Calculated properties

| formula | system | method | Lu 6s component of the MO emptied upon vertical ionization [%] | I 5p component of the MO emptied upon vertical ionization [%] | Lu 5d component of the MO emptied upon vertical ionization [%] | proportion of the orbital vacated on vertical ionisation lying outside the occupied shells of the free atoms [%] | rms radius of the orbital vacated by ionization without geometry relaxation [Å] |
|---|---|---|---|---|---|---|---|
| gaseous LuI | name: lutetium monoiodide | ωB97M-V//ωB97X-D3(BJ) | 79 | 8 | 5 | 6 | 2.1 |